DFT results

compound; space group; system; theory; theoretical band gap Eg [eV]
BiCuO2; No. 156; P = 4 GPa; GW (G0W0@PBE); 1.44